Simulation summary

monoclinic Y₂C₃N₆ (C2/m), +1% uniaxial strain along [010] / HSE06 hybrid DFT / longest Y–neighbour distance in the first coordination sphere 2.499 Å / mean ε_trans -0.219 %
orthorhombic Mg₃Y₂CuAu (Amm2) / r2SCAN meta-GGA / longest Y–neighbour distance in the first coordination sphere 2.995 Å
monoclinic Y₆As₅S (C2/m), +1% biaxial strain in the (001) plane / r2SCAN meta-GGA / longest Y–neighbour distance in the first coordination sphere 2.912 Å / lattice strain Δd/d_0 of the (001) planes -0.732 %
orthorhombic YCu₂BiO₂Se₂ (Cmm2), at 15 GPa / r2SCAN meta-GGA / longest Y–neighbour distance in the first coordination sphere 2.235 Å / volume change -11.97 %
YLuAu6 (Pmm2), +0.75% uniaxial strain along [001] / r2SCAN meta-GGA / longest Y–neighbour distance in the first coordination sphere 3.063 Å / mean ε_trans -0.299 %
YGe3 (Cmcm), +1% biaxial strain in the (100) plane / r2SCAN meta-GGA / longest Y–neighbour distance in the first coordination sphere 3.270 Å / lattice strain Δd/d_0 of the (100) planes -0.710 %
monoclinic Y₄SnTe₄ (C2/m), -0.75% biaxial strain in the (100) plane / r2SCAN meta-GGA / longest Y–neighbour distance in the first coordination sphere 3.142 Å / lattice strain Δd/d_0 of the (100) planes 0.538 %
monoclinic Y₅Ge₂O₁₂ (C2/m), -1.2% uniaxial strain along [100] / r2SCAN meta-GGA / longest Y–neighbour distance in the first coordination sphere 2.373 Å / mean ε_trans 0.408 %
orthorhombic Y₄Sb₃S (Pmm2), +1% biaxial strain in the (100) plane / r2SCAN meta-GGA / longest Y–neighbour distance in the first coordination sphere 3.150 Å / lattice strain Δd/d_0 of the (100) planes -0.804 %
YNi2B2 (Fddd), +2% uniaxial strain along [001] / r2SCAN meta-GGA / longest Y–neighbour distance in the first coordination sphere 3.572 Å / mean ε_trans -0.832 %
orthorhombic Y₃SiN (Cmcm), +1% biaxial strain in the (001) plane / r2SCAN meta-GGA / longest Y–neighbour distance in the first coordination sphere 2.486 Å / lattice strain Δd/d_0 of the (001) planes -0.597 %
Y4Co3Zn (Pmm2), +0.5% biaxial strain in the (010) plane / DFT (PBEsol) / longest Y–neighbour distance in the first coordination sphere 3.170 Å / lattice strain Δd/d_0 of the (010) planes -0.587 %
YIrGe2 (Cmcm), at 9 GPa / r2SCAN meta-GGA / longest Y–neighbour distance in the first coordination sphere 3.680 Å / volume change -6.260 %
monoclinic LiYBr₄ (P2/m), +2% uniaxial strain along [010] / HSE06+D3 / longest Y–neighbour distance in the first coordination sphere 2.832 Å / mean ε_trans -0.577 %
Y2Pt6Al (C2/m), +1.5% biaxial strain in the (001) plane / r2SCAN meta-GGA / longest Y–neighbour distance in the first coordination sphere 3.673 Å / lattice strain Δd/d_0 of the (001) planes -1.591 %
orthorhombic Y₄GeBiSe₂ (Imma), -2% biaxial strain in the (001) plane / r2SCAN meta-GGA / longest Y–neighbour distance in the first coordination sphere 3.123 Å / lattice strain Δd/d_0 of the (001) planes 0.685 %
orthorhombic YHfNO₂ (I2₁2₁2₁), at 10 GPa / HSE06 hybrid DFT / longest Y–neighbour distance in the first coordination sphere 2.339 Å / volume change -4.560 %
monoclinic LaYTa₂O₈ (C2), +1% biaxial strain in the (001) plane / r2SCAN meta-GGA / longest Y–neighbour distance in the first coordination sphere 2.501 Å / lattice strain Δd/d_0 of the (001) planes -0.900 %
orthorhombic CaYAg₂Ga₄ (Amm2), -3% uniaxial strain along [100] / r2SCAN meta-GGA / longest Y–neighbour distance in the first coordination sphere 3.794 Å / mean ε_trans 0.810 %
triclinic La₂Y₃PdPt (P-1), +1.5% biaxial strain in the (001) plane / r2SCAN meta-GGA / longest Y–neighbour distance in the first coordination sphere 2.982 Å / lattice strain Δd/d_0 of the (001) planes -1.651 %
monoclinic Y₂SnTe₄ (Cm), at 2 GPa / HSE06 hybrid DFT / longest Y–neighbour distance in the first coordination sphere 3.127 Å / volume change -5.504 %
Y2NiZn (P21/m), -1.6% uniaxial strain along [001] / r2SCAN meta-GGA / longest Y–neighbour distance in the first coordination sphere 3.112 Å / mean ε_trans 0.563 %
Y2ScAlN4 (C2/m), +2% uniaxial strain along [010] / DFT (PBEsol) / longest Y–neighbour distance in the first coordination sphere 2.386 Å / mean ε_trans -0.522 %
triclinic BaSrY₂O₅ (P-1), -0.75% biaxial strain in the (001) plane / r2SCAN meta-GGA / longest Y–neighbour distance in the first coordination sphere 2.428 Å / lattice strain Δd/d_0 of the (001) planes 0.735 %